Simulation summary

compound & symmetry & system & method & result \\
\hline
Ni$_{8}$Sn & I4/mmm, No. 139 & (211) surface & GGA-PBEsol & work function 4.6 eV \\
YFe$_{2}$C$_{2}$ & Fddd, No. 70 & - & r²SCAN & net magnetic moment 0.0 μB per atom \\